Simulation summary

Calculations on NbTiPt6 (space group P4/mmm) (keeping the NbCrPt6 lattice) with PBEsol+DMFT yield a largest lasting moment of a d shell in the paramagnet of 0.277 μB, a largest instantaneous moment of a d shell of 1.716 μB and a mass enhancement of the quasiparticles of 1.156. With PET-MAD-S 1.6 (machine-learned potential), we obtain for CsCl-type YPd an elastic Debye temperature of 231.7 K. With PBEsol, we obtain for PtTeSe (space group Pmn2_1) a density of states within about 0.2 eV of the Fermi level of 0.607 states/eV per atom. With PBEsol+DMFT, we obtain for Co2CuAl4 (space group C2/m) a largest lasting moment of a d shell in the paramagnet of 0.332 μB, a largest instantaneous moment of a d shell of 1.392 μB and a mass enhancement of the quasiparticles of 1.508. With PBEsol, we obtain for ZnN6 (space group C2) (at 2 GPa) (remark: doubtful) a hole mass (harmonic mean over directions) of 1.751 m_e. With PBEsol, we obtain for AgZnGaSe3 (space group Cm) (under uniaxial strain of +1% in the [010] direction) (remark: doubtful: the gap is so narrow that the bands may be crossed or inverted) a computed smallest direct gap of 0.056 eV. Calculations on La3ZnO (space group Pm-3m) with MACE-MPA-0 (machine-learned potential) yield a longitudinal speed of sound in a polycrystal of 3.910 km/s, a transverse speed of sound in a polycrystal of 2.064 km/s and an elastic Debye temperature of 234.9 K. Calculations on rocksalt rubidium fluoride (space group Fm-3m) (under uniaxial strain of +2% in the [110] direction, other dimensions fixed) with GLLB-SC yield a computed smallest direct gap of 11.48 eV. Experimentally, unstrained RbF (rock salt, Fm-3m) has a band gap of 10.3 eV (mostly low-temperature values). With optPBE-vdW, we obtain for HgTe (space group F-43m) a computed band gap of 0.0 eV. In experiments on it, the band gap is 0.0 eV (300 K). With Stillinger-Weber (force field), we obtain for HgCd3S3Te (space group R3m) a lowest optical phonon at the zone centre (negative if imaginary) of 41.15 cm⁻¹. Calculations on Ga5Al3As8 (space group R3m) (R3m configuration, 12% heteroatomic pairs) with SevenNet-l3i5 (machine-learned potential) yield a volume of 24 Å³/atom. With r2SCAN, we obtain for Y6Cu4AgAu (space group I4/mmm) a bulk modulus of 77 GPa. Calculations on RuIr2Si2 (space group P-3m1) with optB88-vdW yield a density of states within about 0.2 eV of the Fermi level of 0.565 states/eV per atom. Calculations on V2SnPt2S10 (space group Cm) (keeping the V2SnPt2Se10 lattice) with PBEsol+DMFT yield a largest lasting moment of a d shell in the paramagnet of 1.444 μB, a largest instantaneous moment of a d shell of 2.106 μB and a mass enhancement of the quasiparticles of 2.405. Calculations on LiBSe2 (space group I-42d) (under uniaxial strain of -1% in the [001] direction) with PBEsol yield a hole mass (harmonic mean over directions) of 0.362 m_e, a median energy of the optical transitions of 5.758 eV, an energy relative to the unstrained cell of 0.223 meV/atom and a uniaxial stress, positive in tension of -0.305 GPa. Calculations on C4Br4S3 (space group P-1) (at 2 GPa) with LDA yield a hole mass (harmonic mean over directions) of 2.555 m_e.